DFT-PBEsol run on MgIn2SnAs4 (space group P1) finished: cell volume per atom = 27.9 A^3/atom